Simulation summary

Crystal  Space group  Case  Method  Minimum Ni–Ni nearest-neighbor distance [Å]  Minimum Ni–Pd nearest-neighbor distance [Å]  Minimum Ni–Al nearest-neighbor distance [Å]  Minimum Pd–Pd nearest-neighbor distance [Å]  Minimum Pd–Al nearest-neighbor distance [Å]  Minimum Al–Al nearest-neighbor distance [Å]
nickel monoaluminide  Pm-3m  random substitution of nickel by palladium, 25.0 per 100 lattice sites, or 50% of the Ni sites  DFT (PBEsol)  2.84  2.85  2.42  2.87  2.51  2.68